Simulation summary

When (0001)-oriented wurtzite GaN between short-circuited (110)-oriented RhAl electrodes (8 cation monolayers, CsCl-structured RhAl epitaxially strained to the film, atomically sharp interfaces, single domain, layers counted from the interface P points away from) is calculated with r2SCAN+rVV10 (remark: not checked against measurements; the electrode is strained by up to 7.4%), the density of states at the Fermi level in cation plane 1 is 0.013 per eV per cation, the density of states at the Fermi level in cation plane 2 is 0.0015 per eV per cation, the density of states at the Fermi level in cation plane 3 is 0.00023 per eV per cation, the density of states at the Fermi level in cation plane 4 is 6.4e-05 per eV per cation, the density of states at the Fermi level in cation plane 5 is 0.00013 per eV per cation and the density of states at the Fermi level in cation plane 6 is 0.0011 per eV per cation.
We ran r2SCAN+rVV10 on a shorted capacitor of wurtzite AlN (0001) between Mo(110) electrodes (12 cation planes thick, bcc Mo strained to fit the film, abrupt single-domain model, planes counted from the interface that the polarization points away from) (remark: not checked against measurements) and found that its density of states at the Fermi level in cation plane 1 is 0.0087 per eV per cation, its density of states at the Fermi level in cation plane 2 is 0.00066 per eV per cation, its density of states at the Fermi level in cation plane 3 is 6.7e-05 per eV per cation, its density of states at the Fermi level in cation plane 4 is 6.9e-06 per eV per cation, its density of states at the Fermi level in cation plane 5 is 6.3e-07 per eV per cation and its density of states at the Fermi level in cation plane 6 is 1.6e-07 per eV per cation.